First-principles data

According to DFT (r2SCAN), Hf3Zr3FeAl2 (P-62m) has a theoretical band-gap energy of 0.00 eV.

At the DFT (r2SCAN) level, Ce3ONSe2 (C2/m) shows a per-atom electron population of the occupied Ce(5d) states of 1.4, a mean energy of the filled cerium 5d states measured from the valence band edge of -3.99 eV, a per-atom electron population of the occupied Ce(4f) states of 1.2, a mean energy of the filled cerium 4f states measured from the valence band edge of -0.63 eV, a per-atom electron population of the occupied O(2p) states of 4.7 and a mean energy of the filled oxygen 2p states measured from the valence band edge of -4.87 eV.

At the DFT (r2SCAN) level, Zr4C2Bi (R-3m) shows an absorptive part of the interband relative permittivity at 0.5 eV of 57, an absorptive part of the interband relative permittivity at 0.75 eV of 49, an absorptive part of the interband relative permittivity at 1 eV of 42, an absorptive part of the interband relative permittivity at 1.25 eV of 34, an absorptive part of the interband relative permittivity at 1.5 eV of 20 and an absorptive part of the interband relative permittivity at 2 eV of 14.

At the r²SCAN+rVV10 level, Sn5Se4S (C2/m) shows a C11 of 85.7 GPa, a C12 of 50.8 GPa, a C13 of 33.0 GPa, a C22 of 98.7 GPa, a C23 of 20.6 GPa and a C33 of 114 GPa.

At the r²SCAN+rVV10 level, YFe (R-3m) shows a free-carrier plasma frequency of 3.34 eV, a root-mean-square Fermi velocity of 3.42 ×10⁵ m/s, a figure of merit ρ0λ of 16.5 ×10⁻¹⁶ Ω m², a plasma frequency along the direction where it is lowest of 2.61 eV, a largest principal value of ωp of 3.64 eV and a resistivity–mean free path product along the best axis of 13.1 ×10⁻¹⁶ Ω m².

According to DFT (r2SCAN), zircon LuVO4 has an electron DOS effective mass of 1.2 mₑ, an effective density of states in the conduction band at 300 K of 3.4e+19 cm⁻³, a spacing of the two lowest CBs of 0.50 eV, an effective mass (holes) of 5.7 mₑ, a valence band DOS mass of 7.4 mₑ and an effective density of states for holes at T = 300 K of 5e+20 cm⁻³.

According to GW (G0W0@r²SCAN), Ga3O3(PO4) (R3m) has a theoretical band-gap energy of 6.51 eV.

According to DFT (r2SCAN), Fe3Co (P2/m) has a magnetic polarization J of 2.49 T and a spin polarization at EF of -23 %. When Fe3Co (phase not stated) is measured, the saturation magnetisation is 2.504 T (298 K).

At the r²SCAN+U level, Tl3MoF7 (Cm) shows a V/N of 18.5 A^3/atom.

According to r²SCAN+rVV10, RbLiThTe3 (Cmcm) has a Pugh ratio (K/G) of 1.68, a longitudinal wave velocity of 2.77 km/s, a shear-wave speed cs of 1.60 km/s, an average sound speed v_avg of 1.77 km/s, a ΘD of 161 K and an amorphous limit of the lattice thermal conductivity of 0.31 W m⁻¹ K⁻¹.

According to DFT (r2SCAN), Sr3ErRhO6 (R-3c) has a principal EFG component Vzz at the Sr site of 4.37 ×10²¹ V/m², a quadrupole asymmetry parameter for strontium of 0.31, a Sr NQCC (absolute value) of 32.2 MHz, a highest ν_NQR(Sr) of 5.33 MHz, a principal EFG component Vzz at the Rh site of 3.08 ×10²¹ V/m² and a quadrupole asymmetry parameter for rhodium of 0.00.

At the r²SCAN+rVV10 level, MgIn2Te4 (R-3m) shows a pressure coefficient of the band gap dE_g/dP of 72.7 meV/GPa, a theoretical ∂Eg/∂(ln V) of -1.96 eV, a theoretical direct-gap volume deformation potential aV of -1.90 eV and a hydrostatic bulk modulus of 27.0 GPa.

According to DFT (r2SCAN), the 193Ir Mössbauer spectrum of Fr3IrF6 (C2/m) has a chemical isomer shift of Ir relative to iridium metal of -3.10 mm/s.

According to DFT (r2SCAN), CuRuO3 (Im-3) has a V/N of 10.0 A^3/atom.

According to DFT (r2SCAN), MgMnPa2O8 (C2) has a formation energy relative to the convex hull of 48 meV per atom, an atomisation energy per atom of 6.59 eV per atom, a crystal density of 7.95 g cm⁻³ and a formation energy E_f calculated with spin–orbit coupling (SOC) of -3.237 eV per atom.

According to r²SCAN+rVV10, Ra5Se4S (Immm) has a V/N of 38.6 A^3/atom.